Calculated properties

Compound; Space group; System; Functional; Remark; Result
MgAl2O4 spinel; No. 227; W_{i} defect; HSE; "a lower state may be missing; spin-orbit coupling matters here, and is left out; less sure for a partly filled d or f shell; the host's gap may be too narrow; this method missed its lab check"; "(4+/3+) defect level above the top of the valence band 2.71 eV; (4+/3+) defect level below the bottom of the conduction band 4.47 eV; (3+/2+) defect level above the top of the valence band 4.71 eV; (3+/2+) defect level below the bottom of the conduction band 2.47 eV; (0/-) defect level above the top of the valence band 6.40 eV; (0/-) defect level below the bottom of the conduction band 0.78 eV"
rutile GeO2; No. 136; Ti_{i} defect; G0W0@r2SCAN + r2SCAN relaxation energies; "a lower state may be missing; less sure for a partly filled d or f shell; an unsure finite-size correction; the host's gap may be too narrow; not converged with the cell's size; not checked against measurements"; (4+/2+) defect level above the top of the valence band 2.57 eV
monoclinic HfO2; No. 14; S_{O}–W_{Hf}, ground-state structure at each charge state q; HSE; "its two charges lie on unlike sites or axes; not checked against measurements"; "(+/0) defect level above the top of the valence band 3.27 eV; pressure coefficient of ε(+1/0) − E_V -52 meV/GPa; d(E_C − E_T)/dp, +1/0 level 52 meV/GPa"
ordered Hf0.5Zr0.5O2; No. 7; Va_{O}–Va_{Zr}, 2Hf+1Zr-coordinated O site (mean 2.11 Å), net spin polarization 1 μB in the +1 charge state and 0 μB in the 0 charge state, 0 state taken in its metastable configuration; HSE; -; "(+/0) defect level above the top of the valence band 1.57 eV; (+/0) defect level below the bottom of the conduction band 4.05 eV"
4H-SiC; -; substitutional boron impurity at the silicon site adjacent to a substitutional vanadium impurity at the silicon site, ground-state structure at each charge state q; DD-r2SCAN; not checked against measurements; "(0/-) defect level above the top of the valence band 1.68 eV; pressure coefficient of ε(0/-1) − E_V 13 meV/GPa; d(E_C − E_T)/dp, 0/-1 level -10 meV/GPa"
alpha-Al2O3; R-3c; Ca on Al's site next to Si on Al's site, in its lowest form at each charge; DD-r2SCAN; not checked against measurements; "(+/0) defect level above the top of the valence band 1.65 eV; pressure coefficient of ε(+1/0) − E_V -4 meV/GPa; d(E_C − E_T)/dp, +1/0 level 54 meV/GPa"
beta-Si3N4; -; O_{N}–O_{i}, on N bonded to 3 Si at 1.73 Å on average, magnetization 1 μB per cell at charge 0 and 0 μB per cell at charge -1; r²SCAN; this method missed its lab check; "(0/-) defect level above the top of the valence band 0.78 eV; (0/-) defect level below the bottom of the conduction band 4.20 eV"
rhombohedral perovskite LaAlO3; -; Mo_{i} defect; HSE; "a lower state may be missing; the guest may have taken a host atom's site; less sure for a partly filled d or f shell; r2SCAN misplaces the host's 4f levels; the host's gap may be too narrow; this method missed its lab check"; "(5+/4+) defect level above the top of the valence band 2.01 eV; (5+/4+) defect level below the bottom of the conduction band 3.47 eV; (4+/2+) defect level above the top of the valence band 2.57 eV; (4+/2+) defect level below the bottom of the conduction band 2.91 eV"
Al substituting for Se in free-standing monolayer InSe; -; -; HSE; such values missed their lab check; "(0/-) defect level above the top of the valence band 1.55 eV; (0/-) defect level below the bottom of the conduction band 0.72 eV; position of the 0/-1 defect transition level relative to E_vac -4.88 eV"
Nb on Pd's site in free-standing monolayer PdSe2 (pentagonal); -; -; rev-vdW-DF2; "the same atoms are lower as another defect; such values missed their lab check"; "(0/-) defect level above the top of the valence band 1.19 eV; (0/-) defect level below the bottom of the conduction band 0.20 eV; position of the 0/-1 defect transition level relative to E_vac -4.41 eV; (-/2-) defect level above the top of the valence band 2.43 eV; (-/2-) defect level below the bottom of the conduction band -1.04 eV; position of the -1/-2 defect transition level relative to E_vac -3.17 eV"
rhombohedral LiNbO3; No. 161; Pd_{Nb} defect; r2SCAN with HSE06 band edges + a polaron self-interaction correction; "less sure for a partly filled d or f shell; a charge may not be stable; the host's gap is unsure"; "(0/-) defect level above the top of the valence band 1.54 eV; (0/-) defect level below the bottom of the conduction band 3.49 eV"
tetragonal ordered In0.5Al0.5P; No. 115; Rh_{In} defect; G0W0@r2SCAN + r2SCAN relaxation energies; "less sure for a partly filled d or f shell; a charge may not be stable; not converged with the cell's size; not checked against measurements"; (2+/+) defect level above the top of the valence band 0.15 eV
triclinic ordered GeSe0.25S0.75; No. 2; N_{S} defect, ordered alloy, Wyckoff position 2i, coordinated by 3 Ge at an average distance of 2.44 Å; r2SCAN+rVV10 with HSE06 band edges + a polaron self-interaction correction; "may be too deep; this method missed its lab check"; "(0/-) defect level above the top of the valence band 0.22 eV; (0/-) defect level below the bottom of the conduction band 1.40 eV"
HfSiO4; I41/amd; Sc on Hf's site, net spin 2 μB at charge +1 and 1 μB at charge 0; HISS; "the same atoms are lower as another defect; this method missed its lab check"; "(+/0) defect level above the top of the valence band 0.66 eV; (+/0) defect level below the bottom of the conduction band 7.55 eV"
yttrium aluminum garnet (Y3Al5O12); -; Re_{Y} defect; G0W0@r2SCAN + r2SCAN relaxation energies; "spin-orbit coupling matters here, and is left out; less sure for a partly filled d or f shell; a charge may not be stable; an unsure finite-size correction; the carriers may be the host's own; the host's gap may be too narrow; not converged with the cell's size; not checked against measurements"; (4+/3+) defect level above the top of the valence band 0.23 eV
added Au atom in a-SiO2; -; energetically preferred site of each cell, arithmetic mean over cells; r2SCAN+rVV10 on r2SCAN geometries; "not checked against measurements; a learned potential made the glass; charge or spin leaves the guest in some cells; an electronic state is unsure; inside a band"; (3+/2+) defect level above the top of the valence band -1.16 eV
orthorhombic MoO3; -; Ar_{i} defect; DD-RSH-CAM; "a lower state may be missing; the carriers may be the host's own; this method missed its lab check"; "(2+/0) defect level above the top of the valence band 2.50 eV; (2+/0) defect level below the bottom of the conduction band 2.15 eV"
cubic BAs; F-43m; Si on As's site next to interstitial H, in its lowest form at each charge; r²SCAN; "the pair may not be bound; one charge would lose its carrier to a band; not checked against measurements"; "(0/2-) defect level above the top of the valence band 1.51 eV; pressure coefficient of ε(0/-2) − E_V 0 meV/GPa; d(E_C − E_T)/dp, 0/-2 level -7 meV/GPa"
GaP; -; Re_{Ga} defect, ground-state structure at each charge state q; HSE; not checked against measurements; "(+/0) defect level above the top of the valence band 0.39 eV; pressure coefficient of ε(+1/0) − E_V -15 meV/GPa; d(E_C − E_T)/dp, +1/0 level -5 meV/GPa"
monoclinic Ga2O3; -; Li_{Ga}–H_{i}, on Ga bonded to 4 O at 1.84 Å on average, magnetization 2 μB per cell at charge +1 and 1 μB per cell at charge 0; DD-r2SCAN; -; "(+/0) defect level above the top of the valence band 1.84 eV; (+/0) defect level below the bottom of the conduction band 3.71 eV"
monoclinic As2Se3; P21/c; Au on As's site, on the 4e site with 3 Se neighbours at a mean 2.43 Å; HSE; "spin-orbit coupling matters here, and is left out; less sure for a partly filled d or f shell"; "(-/2-) defect level above the top of the valence band 1.49 eV; (-/2-) defect level below the bottom of the conduction band 0.55 eV"
additional Ta atom in organosilicate glass (SiCOH) with a 25% fraction of CH2 bridging groups; -; energetically preferred site of each cell, arithmetic mean over cells; DD-PBE0 on r2SCAN geometries; "not checked against measurements; the glass is a bond-switching model"; "(3+/2+) defect level above the top of the valence band 1.79 eV; (2+/+) defect level above the top of the valence band 3.05 eV; (+/0) defect level above the top of the valence band 4.41 eV"
cubic diamond (C); -; Cd_{C} defect, total magnetization (μB): 3 for q = +1, 2 for q = 0; HSE; -; "(+/0) defect level above the top of the valence band 1.60 eV; (+/0) defect level below the bottom of the conduction band 3.70 eV"
monoclinic BiSbTe3; No. 10; B_{i} defect, atomically ordered alloy; DD-RSH-CAM + a hydrogenic model with r2SCAN's band mass; "an unsure finite-size correction; a lower state may be missing; spin-orbit coupling matters here, and is left out; this method missed its lab check"; "(+/0) defect level above the top of the valence band 0.47 eV; (+/0) defect level below the bottom of the conduction band 0.00 eV"